r2SCAN+rVV10 gives AlInB₂Sb₃As in Cm an atomic volume of 23.1 Å³/atom. DFT-PBEsol gives the (001) surface of Rh4Ni in Immm (19.7 Å film) a mean nearest-neighbour (NN) spacing of 2.558 Å, a distance between the top and bottom atomic planes of the slab of 18.07 Å and a shortest interatomic distance of 2.502 Å. optB88-vdW gives the (100) facet of lanthanum rhodium silicide LaRhSi₂ in P2₁/m (film 8.8 angstroms in thickness) a work function of 3.02 eV. DFT-r2SCAN gives a neutral missing Mg atom (v_Mg) (site 2 of 4) in magnesium cadmium zinc oxide Mg₄CdZn₃O₈ in Pm (supercell size: 32 atoms) an average outward breathing displacement of the defect's nearest neighbours of 0.229 Å and a maximum host-atom displacement of 0.245 Å. SOGGA gives the (101) surface of MgSc4Al5 in P4/mmm (6.2 Å film) a work function of 3.77 eV. DFT-r2SCAN predicts that a neutral In antisite on the Ir site (In_Ir) in intermetallic Ba₃Ir₄In₄ in I-42m (vs. pure elements, 33 atoms/cell) has an E_f of 0.18 eV. DFT-PBEsol gives the (0001) surface of MoPd2 in R-3m (13.4 Å film) a D(E) averaged from about 0.2 eV below to about 0.2 eV above EF of 1.084 states/eV per atom. DFT-r2SCAN gives the intermetallic Sc₂HfIr₃ (101) surface in P4/mmm (film 11.9 angstroms in thickness) a D(E) averaged from about 0.2 eV below to about 0.2 eV above EF of 0.455 states/eV per atom. DFT-HSE06 gives the magnesium nickel oxide Mg₄NiO₅ in C2/m a maximum site-projected spin moment of 1.729 μ_B. DFT-PBEsol gives SrCrMn2F8 in Cmmm (remark: not the ground state; without LO-TO splitting) a maximum zone-center phonon frequency (no LO-TO splitting) of 451 cm^-1. DFT-PBEsol predicts that intermetallic Nb₄VIr₅ in P4/mmm has a softest optical mode frequency at q = 0 (negative if unstable) of 50.40 cm^-1. optB88-vdW gives the (010) facet of yttrium cobalt bromide Y₆CoBr₁₀ in P-1 (film 8.0 angstroms in thickness) a D(E) averaged from about 0.2 eV below to about 0.2 eV above EF of 0.355 states/eV per atom and a maximum site-projected spin moment of 0.000 μ_B.